DFT results

1. Ac3I in P-6m2: DFT (r2SCAN) maximum magnetic moment on an individual atom 0.13 μ_B, volume magnetization μ_0M 0.00 T, Fermi-level spin polarization magnitude 0.0 %, min(E_non-FM) − E_FM -8 meV per magnetic atom
2. Ga2Sb2Te5 in P3m1, start: r²SCAN: G0W0@r²SCAN minimum direct band gap E_g (G0W0 on r2SCAN) 0.91 eV, difference between the direct and fundamental band gaps (G0W0 from r2SCAN) 0.05 eV